DFT results

GeTiO4 (P-421m), +0.8% biaxial strain in the (001) plane by DFT (PBE) -> harmonic mean of the directional hole effective masses 1.806 mₑ, energy relative to the unstrained structure 1.095 meV per atom, mean in-plane stress σ_∥ (positive = tensile) 2.468 GPa
MgCdHg2Te4 (Pmm2), -0.75% uniaxial strain along [001] by r2SCAN meta-GGA (remark: doubtful) -> calculated E_gap 0.65 eV
CdF2, sheet, +0.8% uniaxial strain along a shortest lattice vector by DFT (PBE) -> electron effective mass 0.55 mₑ
TiNbRh4 (F-43m) by MACE-MPA-0 (machine-learned potential) -> B_0 213 GPa
Al2HfO6Sr (P4/mmm) by DFT (PBEsol) -> electron effective mass 0.54 mₑ
C2HfSi (P63mc) by optB88-vdW -> calculated E_gap 1.06 eV
GaSbSe2Te, freestanding sheet, +1.5% biaxial strain in its plane by DFT-LDA (remark: doubtful) -> CBM depth below vacuum 5.34 eV
CdCl2-type Cl2Ni (R-3m), at 3 GPa by PBE+D3(BJ) -> lattice parameter a 3.399 Å, c 16.18 Å, volumetric mass density 3.990 g/cm3, mean nearest-neighbour (NN) spacing 2.359 Å, shortest center-to-vertex distance in the Cl coordination polyhedron 2.359 Å, longest Cl–X distance (X = first-shell neighbor) 2.359 Å [measured: Cl2Ni (CdCl2 type, R-3m) at ambient pressure: a = 3.483 Å; Cl2Ni (R-3m) at ambient pressure: density 3.6 g/cm³]
SiO2 (P6222), +2% biaxial strain in the (0001) plane by DFT (PBEsol) -> energy relative to the unstrained structure 4.789 meV per atom, mean in-plane stress σ_∥ (positive = tensile) 2.826 GPa
LaLu2O6Y (Pm), -2% uniaxial strain along [100] by revTPSS (remark: doubtful) -> harmonic mean of the directional hole effective masses 1.016 mₑ
InKP2S7 (C2) by HSE06@PBE -> calculated min. direct gap 3.123 eV
cubic perovskite CdCsF3, +2.4% uniaxial strain along [001] by DFT (PBE) -> electron effective mass 0.41 mₑ